Computed values

Formula	Space group	Theory	Remark	Formation energy [eV/atom]
RbMg2Zn2As3	P-4m2	MS2	doubtful: it includes the strain energy of another functional's geometry	-0.49
MnFe8Co3Pt4	P4mm	PET-OMat-S (machine-learned potential)	-	-0.09